First-principles data

We ran r2SCAN+rVV10 with HSE06 band edges on substitutional Sb on the Te site in orthorhombic KNaTe (Pnma) (under the most favorable growth conditions for the defect) and found that its formation energy with Fermi level at valence band top (charge +3) is 0.38 eV, its formation energy with Fermi level at valence band top (charge +2) is 0.52 eV, its formation energy with Fermi level at valence band top (charge +1) is 0.32 eV, its formation energy with Fermi level at valence band top (charge 0) is 0.72 eV and its formation energy with Fermi level at valence band top (charge -1) is 2.18 eV.
We ran r2SCAN with HSE06 band edges on Ag on Y's site in YAgSe2 (P212121) (in the growth that favours it most) (remark: further charges may be stable) and found that its formation energy with Fermi level at valence band top (charge -1) is 1.75 eV and its formation energy with Fermi level at valence band top (charge -2) is 1.95 eV.
We ran r2SCAN+rVV10 with HSE06 band edges on substitutional Li on the Be site in tetragonal MgBeSn$_2$As$_4$ (I-4) (under the most favorable growth conditions for the defect) and found that its formation energy with Fermi level at valence band top (charge 0) is 1.01 eV and its formation energy with Fermi level at valence band top (charge -1) is 1.04 eV.
We ran r2SCAN with HSE06 band edges on Ba vacancy in Ba(N3)2 (P21/m) (in equilibrium with the phases into which the crystal would decompose) (remark: further charges may be stable) and found that its formation energy with Fermi level at valence band top (charge 0) is 8.78 eV, its formation energy with Fermi level at valence band top (charge -1) is 8.86 eV and its formation energy with Fermi level at valence band top (charge -2) is 9.70 eV.